## amorphous ternary oxide containing indium and zinc in a mole ratio of 1 to 3, Zn atom (bonded to 4 O; 2.98 Å from the defect) at an O vacancy holding two H (charge 0; as two H on metals; the missing O was bonded to 3 In and 1 Zn; nearest metals In at 2.1 Å, Zn at 2.1 Å, In at 2.2 Å, In at 2.6 Å and Zn at 2.9 Å)
HSE06 on r2SCAN geometries results
remark: such values missed their lab check; a learned potential made the glass
⁶⁷Zn quadrupolar coupling constant C_Q: 13.7 MHz

## MnCl2(10-14) surface, reaction Mn(hfac)* + Cl* → Mn vacancy + MnCl(hfac)(g) at a top Mn atom (originally bonded to 5 Cl), cell area 1.58 nm²
RPBE//r2SCAN+rVV10 results
remark: not checked against measurements
desorption energy of the volatile etch product: 0.18 eV

## hydroxylated α-cristobalite SiO2(101) with 4.9 single silanols per nm², reaction O-SiH(NMe2)2* → O-SiH(NMeCH2)* + HNMe2 (hydrogen transfer between ligands; following O-H* + SiH(NMe2)3 → O-SiH(NMe2)2* + HNMe2; the grafted Si is bonded to one O of the surface), surface supercell of 1.63 nm²
r2SCAN+rVV10 results
zero-point correction to the activation barrier: -0.12 eV

## Si(001)-2×1 with all other surface sites capped by H, band of the symmetric Si-H stretch of SiH3 bonded to Ge (one mode per cell) at the reacting site after the step Si2H6(g) → SiH3* + SiH3* (at the two atoms of one dimer (bare Si and bare Ge)), simulation cell of 2.4 nm²
DFT-PBEsol results
remark: the product may have lower forms
harmonic frequency: 2131 cm^-1

## amorphous Al2O3 surface bearing 7.2 OH groups per nm², reaction OH* + benzotriazole → C6H4N3* + H2O, supercell area of 1.11 nm²
HSE06-D3(BJ)//r2SCAN+rVV10 results
remark: r2SCAN+rVV10 missed its lab check on barriers; a higher saddle may lie on the way; includes a surface proton's move; one patch of a glass that a learned potential made; other bonds change too; the slab has a lower form
activation barrier from the adsorbed state: 0.54 eV

## removal of OH from gaseous WO(OH)2 to leave WO(OH)
ωB97M-V//ωB97X-D3(BJ) results
remark: not checked against measurements
bond dissociation energy D_0: 5.36 eV

## cubic Al2Ca intermetallic (Fd-3m, No. 227), Ca monovacancy (VCa)
r2SCAN + transition-state theory with r2SCAN vibrations results
remark: this method missed its lab check on diffusion in compounds
base-10 logarithm of the defect diffusivity in cm²/s at 300 °C: -8.0

## bare Mo(110), reaction Mo(NMe2)4 → Mo(NMe2)3* + NMe2* (Mo(NMe2)4 = tetrakis(dimethylamido)molybdenum) at a full inhibitor layer of bis(dimethylamino)dimethylsilane (bound by SiMe2(NMe2)2 → SiC6H17N2* + ½ H2; 2.0 per nm²), 1.54 nm² cell
r2SCAN+rVV10 results
remark: not checked against measurements; a product has no bond to the surface, and might desorb; the inhibitors move aside, over an unknown barrier
reaction energy to the adsorbed products, relative to the separated reactants: 0.41 eV

## β-Si3N4(0001) with 6.0 OH per nm² and 6.0 NH per nm², after exchanging 6.0 OH per nm² for Cl, cell area 1.50 nm²
r2SCAN+rVV10 results
remark: the starting surface has a lower form
number of back bonds broken in the simulation cell: 0.0

## Sb_6 cluster on the clean TiN(100) surface, lowest-energy geometry found, no chemical reaction with the support
RPBE results
remark: the same calculation in r2SCAN+rVV10 missed its lab check
island binding energy per atom with respect to well-separated adatoms (> 0 if bound): 0.35 eV
E_(N−1) + E1 − EN (adsorbed clusters and isolated adatom): 0.19 eV
average binding energy per atom of the supported cluster, free-atom reference (positive = bound): 2.20 eV
energy to split into supported clusters of 4 and 2 atoms: 0.12 eV
energy to split into supported clusters of 3 and 3 atoms: -0.05 eV

## orthorhombic titanium silicide TiSi2 (Fddd, No. 70), chlorine trapped by the titanium vacancy, 4 Ti and 6 Si around Cl, with one Si hop giving V_Si + Si_Ti
PBEsol on rescaled r2SCAN geometries results
remark: not checked against measurements
vacancy trapping energy of interstitial chlorine neglecting zero-point energy (positive when trapping is favorable): 3.04 eV
energy released when the vacancy captures an interstitial Cl atom (positive if exothermic, with r²SCAN zero-point correction): 3.04 eV

## amorphous HfO2 with 6.7 OH per nm², reaction O-H* + HfCp2Cl2 → O-Hf(C5H5)Cl2* + CpH (HfCp2Cl2 = dichlorobis(cyclopentadienyl)hafnium) at a full inhibitor layer of butanethiol (bound by BuSH + OH* → C4H9S* + H2O; 3.3 per nm²), less one molecule per cell,, 1.19 nm² cell
HSE06-D3(BJ)//r2SCAN+rVV10 results
remark: not checked against measurements; from a constrained structure, not a true saddle; one patch of a glass that a learned potential made
ETS − E(separated reactants): 0.28 eV
activation barrier from the adsorbed state: 1.21 eV
ΔE‡ shift of the TS level by the inhibitor (inhibited − uninhibited, best site on each): 1.11 eV

## W-site Re in free-standing 2H-WTe2 single layer
DFT-HSE06 results
highest thermodynamically stable charge state: 1 e
minimum stable defect charge q_min: -1 e

## substitutional Hf–S vacancy complex, with Hf at the Mo site, in freestanding monolayer 2H-MoS2
DFT-HSE06 results
remark: not checked against measurements
complex binding energy (positive if bound) for neutral defects: 0.39 eV

## polar orthorhombic (Pca21) HfO2 with Ce on 6.25% of the cation sites, (001) film at -1% biaxial strain, one quasi-random Hf30Ce2O64 cell, uniform polarization reversal with the polar and spacer layers swapping roles
DFT-r2SCAN results
remark: the same calculation in r2SCAN+rVV10 missed its lab check; real films switch at far lower fields
Ec,int from the path's maximum slope, forward direction: 17.3 MV/cm
ideal coercive field from the steepest point of the switching energy profile, backward: 17.3 MV/cm

## Al-for-Hf substitution at the (010)-plane 180° ferroelectric domain wall in o-phase (Pca2_1) HfO2, DW type: tetragonal pattern conserved with no polar-layer offset, charge: -1, defect position in nonpolar parent cell: (0, 0, 0), DW area per defect: 53 Å², DW motion: O stays in its cation tetrahedron
r2SCAN+rVV10 results
remark: not checked against measurements; the wall slides freely from some places; uncorrected for its images' field, which can attract the wall
maximum cumulative energy rise as the domain wall passes the defect, easier direction: 0.559 eV
overall energy barrier for the domain wall to pass the defect, harder direction: 0.560 eV

## isolated neutral He–Zr diatomic system, lowest-energy electronic solution found, head-on encounter, energy as ECM
scalar-relativistic r2SCAN results
remark: not checked against measurements; r2SCAN's free Zr atom has a configuration that isn't the lowest in CCSD(T)
minimum interatomic separation R_min in a collision at 1 eV: 1.668 Å
minimum interatomic separation R_min in a collision at 3 eV: 1.445 Å
minimum interatomic separation R_min in a collision at 10 eV: 1.180 Å
minimum interatomic separation R_min in a collision at 30 eV: 0.915 Å
minimum interatomic separation R_min in a collision at 100 eV: 0.642 Å

## perovskite SrTiO3 with 1 Ba for Sr in 4 formula units, (111) film at -2% biaxial strain, space group Pm, pseudocubic axes a ≤ b ≤ c
DFT (LDA) results
remark: not checked against measurements; for one orientation of the dopants
lattice constant a: 3.841 Å
unit-cell edge length b: 3.847 Å
length of lattice vector c: 3.847 Å
volume per formula unit: 56.81 Å^3
avg. ∠M–X–M (X = anion linking MX₆ octahedra): 173.9 degrees
greatest deviation of any interaxial angle from 90°: 1.4 degrees

## In-Ga-Zn oxide (amorphous, 4:2:3 metal atomic ratio), O atom (bonded to 2 In and 2 Zn at 1.97 to 2.15 Å), defect-free, melt-quenched sample 6
HSE06 on r2SCAN geometries results
remark: such values missed their lab check; a learned potential made the glass
¹⁷O quadrupole coupling C_Q (eQV_zz/h): 1.83 MHz

## (2×2) phase of fcc-site O on Ir(111) at 1/4 ML coverage, C atom (in C3H9Si; bonded to 3 H and Si; one of 3 alike) of reacted SiMe3Cl (split into C3H9Si (on O) and Cl (on Ir)), surface concentration Γ = 0.98 nm⁻²
r2SCAN ΔSCF on r2SCAN+rVV10 geometries results
remark: not checked against measurements; other products may be lower
binding-energy shift ΔEB of the C 1s level from that of C bound to 3 H and Si in gaseous (CH3)3SiCl after addition of the adsorbate-free surface's work function φ: -1.12 eV
initial-state part of the C 1s shift (relative to C bonded to 3 H and Si in gaseous SiMe3Cl, after adding the adsorbate-free surface's work function): 0.49 eV
final-state (screening) part of the C 1s shift (relative to C bonded to 3 H and Si in gaseous SiMe3Cl, after adding the adsorbate-free surface's work function): -1.61 eV

## bixbyite In2O3, Pd atom occupying an In lattice site (PdIn), In site with S6 symmetry, charge state +1, free-carrier scattering neglected, defect concentration 1 × 10²⁰ cm⁻³
r2SCAN + T-matrix and Boltzmann transport results
remark: this method missed its lab check on dopants that give free carriers; the defect's scattering is probably a little low
lattice thermal conductivity (LTC) at T = 200 K: 21.4 W/m·K
lattice thermal conductivity (LTC) at T = 400 K: 9.31 W/m·K
lattice thermal conductivity (LTC) at T = 600 K: 6.20 W/m·K

## In-Ga-Zn oxide (amorphous, 4:1:1 metal atomic ratio), O atom (bonded to 4 In at 2.06 to 2.24 Å), defect-free, melt-quenched sample 1
HSE06 on r2SCAN geometries results
remark: such values missed their lab check; a learned potential made the glass
¹⁷O quadrupole coupling C_Q (eQV_zz/h): 2.15 MHz

## monoclinic HfO2(001) on amorphous SiO2, O atom (bonded to 2 Si at 1.63 to 1.64 Å with an angle of 134°; 5.4 Å from the defect's centre; 3.6 Å into the amorphous SiO2 from the interface) at an O vacancy (charge 0; 0.5 Å into the monoclinic HfO2 from the interface) in a stack
DFT-HSE06 results
remark: one small model of the interface
IAO-derived net atomic charge q(O) in the ground state: -0.91 e

## cubic Ge (Fd-3m, No. 227), pure shear stress on the (001) plane in the [100] direction
DFT-r2SCAN results
remark: not checked against measurements
shear strain (engineering) at peak stress: 23.6 %